Simulation summary

orthorhombic Pb3S2Se [Immm], (0 1 0) surface, 12.0 Å thin film | hybrid DFT (HSE06) | specific surface energy: 0.1 J/m²